Simulation summary

SiH3SiHSiH2 adsorbed on Co/Si-terminated CoSi2(110) by rev-vdW-DF2 (remark: some starts fell apart, so it may be short-lived) → shortest Si-Si bond length at the adsorbate/surface interface 2.34 Å, nearest surface Co distance from adsorbate Si 2.37 Å, nearest surface Co distance from adsorbate H 1.61 Å, longest silicon-hydrogen bond length in the adsorbate 1.71 Å, maximum Si–Si bond distance in the adsorbate 2.38 Å
reaction Al(CH3)2Cl* → Al(CH3)2* + Cl* on Al-terminated θ-CuAl2(001) precovered with 2.2 Me-amd per nm², 1.83 nm² cell, Me-amd: N,N'-dimethylacetamidinate by r²SCAN+rVV10//rev-vdW-DF2 (remark: the same calculation in rev-vdW-DF2 missed its lab check on clean surfaces' barriers; the layer has a lower arrangement that the search missed; counts from the reactant's rearranged layer; the top may be too high, as its layer is in a higher form than the reactant's; the clean surface's cell may differ in width) → transition-state energy relative to that on the clean surface, both referenced to the gas phase -0.35 eV
reaction Zr(CH3)2Cp2* → Zr(cyclo[CCHCHCHCH])(CH3)2(Cp)* + H* on Al-terminated D023-ZrAl3(110) by harmonic transition-state theory on rev-vdW-DF2 (remark: this method missed its lab check on barriers) → log10(k1/s⁻¹), forward step, T = 200 °C 6.2, log10(k1/s⁻¹), forward step, T = 300 °C 7.3, log10(k1/s⁻¹), forward step, T = 400 °C 8.1, log10 of the backward rate constant in site⁻¹ s⁻¹ at 300 °C and unit coverages 2.2, log10 of the reaction probability per gas-surface collision at 300 °C -4.9
the aqueous equilibrium [WO(OH)3(H2O)2] + C2H2O4 ⇌ [WO(C2O4)(OH)(H2O)2] + 2 H2O, ligand, in any protonation state: oxalate by PBE0-D3(BJ)/SMD//B3LYP-D4 with 12 explicit outer waters (remark: not checked against measurements, and ωB97M-V/SMD's mean absolute error on binding constants is 2.5 log units) → log_10 K (25 °C) 7.0
tetragonal Al2SbAs (space group P-4m2, No. 115), Bi_Sb defect, atomically ordered alloy, each species in equilibrium with its pure elemental phase by rev-vdW-DF2 with HSE06 band edges (remark: not checked against measurements) → defect formation energy E^f for a mid-gap Fermi level 0.61 eV, most stable charge state with the Fermi level at midgap 0.00 e
O-site F dopant in low-density a-InGaZnO4 (4.75 g/cc), site: O, original bonds: O–Ga 1.83 Å, O–Ga 1.85 Å, O–Zn 1.90 Å by r²SCAN (remark: a learned potential made the glass; not checked against measurements; one site in one model) → Fermi level, counted upwards from the conduction band minimum, at which the ion takes two electrons and parts into a neutral O vacancy and a distant ion (charge +1) 0.64 eV
Al vacancy near the SiO2/Al0.25Ga0.75N interface, polar faces of Al0.25Ga0.75N, interface 1 (SiO2 against metal-polar (0001) Al0.25Ga0.75N), 5.8 Å into Al0.25Ga0.75N, bonded to 4 N by r²SCAN (remark: one site in one model; a metastable level in HSE06; the defect moves or rebonds away from this site; not converged with the cell's size; an unsure charge correction; the same calculation in HSE06 missed its lab check) → thermodynamic charge-state transition energy (+3/+2) from the valence band top of Al0.25Ga0.75N 0.73 eV
wurtzite AlN (space group P63mc, No. 186), C_N–Mg_Al pair, charge -1, spin 1/2, about C3v symmetry, nucleus: Al with 4 N at 1.88 to 1.90 Å, 4.25 Å from the atom with the most spin, mean of 6 alike by DD-PBE0 on HSE06 geometries → ²⁷Al quadrupolar coupling constant 1.84 MHz, net spin within the atom's Voronoi cell 0.002 electrons
hexagonal SiC (space group P63mc, No. 186), PKA on the C sublattice, polytype 4H, PKA site: one of the inequivalent sites, coordination: 4 Si, cell: 192 atoms, 0 K, recoil angle: ~3° to [000-1] and 3° to a bonded neighbor's direction, impact parameter: 0.1 Å to Si at 1.9 Å along the recoil axis, recoil energy: 97.2 eV, one trajectory by r²SCAN molecular dynamics → PKA displacement at t = 23.81 fs 2.09 Å, PKA displacement at t = 36.34 fs 3.27 Å, PKA displacement at t = 54.68 fs 3.62 Å, PKA displacement at t = 80.24 fs 3.62 Å, PKA displacement at t = 121.09 fs 3.09 Å, PKA displacement at t = 181.48 fs 2.52 Å
pristine GaN (10-10) facet, Cl atom (bonded to Al) of intact adsorbed AlCl3, adsorbate coverage of 1.01 per nm² by r²SCAN on r²SCAN+rVV10 geometries (remark: at best metastable, as a reacted form is lower) → Q_Bader of Cl (ground state) -0.80 e, Cl Bader charge (core-hole state, incl. hole charge) 0.00 e, number of electrons gained by the adsorbate on core-hole formation from Bader analysis, which overestimates the charge transfer 0.19
hydroxylated m-HfO2(-111) slab carrying 2.3 terminal OH and 2.3 bridging OH groups per square nanometre, reaction O-Mg(C5H5)* + H2O → O-Mg(OH)* + CpH (co-reactant's ligand exchange; following O-H* + MgCp2 → O-Mg(C5H5)* + CpH; the grafted Mg is bonded to two O and one OH of the surface), 1.31 nm² supercell by HSE06-D3(BJ)//r²SCAN+rVV10 → calculated thin-slab Eg including surface states prior to reaction 4.50 eV, energy of the slab's highest occupied state with respect to vacuum prior to reaction -6.25 eV, slab LUMO energy relative to vacuum before the reaction step -1.75 eV, calculated post-reaction bandgap of the thin slab with surface states included and any volatile product desorbed 5.79 eV, E_HOMO − E_vac of the slab after the reaction step with any gaseous product removed -7.31 eV, E_LUMO − E_vac of the slab after reaction, with any gaseous byproduct removed -1.53 eV
β-Si3N4(0001) with 6.0 F and 6.0 NH per nm², etch step (*N)2SiF2 + FNO(g) → (*N)SiF3 + *N(NO) (FNO breaking the Si-N back bond; once the site has reacted with 1 HF; the site also has a dative bond to *NH2), 1.50 nm² cell by rev-vdW-DF2//r²SCAN+rVV10 (remark: not checked against measurements) → reactant adsorption energy (negative if bound) -0.28 eV, E(product) − E(separated reactants) 0.37 eV
acetylacetone (enol) adsorbed on bare Ge(111), with adatoms and rest atoms (2×2), not dissociated, surface concentration 0.60E14 cm-2 by r²SCAN+rVV10 → deformation energy of the substrate 0.61 eV, adsorbate strain energy (distortion/interaction analysis) 1.94 eV, interaction energy of the deformed adsorbate and surface -3.25 eV, E_ads,nl (nonlocal dispersion part of the adsorption energy) -0.43 eV
silicon (100) surface in the 2×1 reconstruction with one chlorine atom at each end of every dimer, etch step (*Si)2(*SiCl)Si• + PF5(g) → (*Si)2(*SiCl)SiF + PF4(g) (the dangling bond taking F from PF5), 1.18 nm² surface cell by r²SCAN+rVV10 (remark: its k-points omit Γ, so the gap may be too wide) → vacuum-referenced energy of the slab's lowest unoccupied state after reaction and desorption of any volatile product -4.77 eV
B diffusion into the Si/Ti-terminated Ti5Si3(0001) surface, 2.1 B atoms per nm², from the lowest-energy adsorption site to the lowest-energy subsurface site at depth ≤ 2.15 Å by BEEF-vdW + harmonic transition-state theory on rescaled rev-vdW-DF2 geometries and vibrations (remark: not checked against measurements) → base-10 logarithm of the rate constant in s⁻¹ at 200 °C 9.9, base-10 logarithm of the rate constant in s⁻¹ at 300 °C 10.4, base-10 logarithm of the rate constant in s⁻¹ at 400 °C 10.8
gaseous NbCl4(NHtBu), name: (tert-butylamido)tetrachloroniobium by binary-encounter-Bethe (BEB) theory on Hartree-Fock orbitals with an ωB97M-V threshold (remark: not checked against measurements) → kiz (Maxwellian, Te = 2 eV) 3.8e-16 m³/s, kiz (Maxwellian, Te = 3 eV) 3.9e-15 m³/s, kiz (Maxwellian, Te = 5 eV) 3e-14 m³/s, kiz (Maxwellian, Te = 10 eV) 1.8e-13 m³/s